Calculated properties

Calculations on ordered K₀.₂₅Rb₀.₇₅MgBi (I4mm, No. 107) with SCAN yield a RbMgBi–KMgBi mixing energy (P4/nmm endmembers as reference) of 1.335 meV atom⁻¹.